Computed values

At the r2SCAN+rVV10 level, K2BeF4 (potassium tetrafluoroberyllate) [Pnma] shows a magnetic moment of 0.00 μB/atom.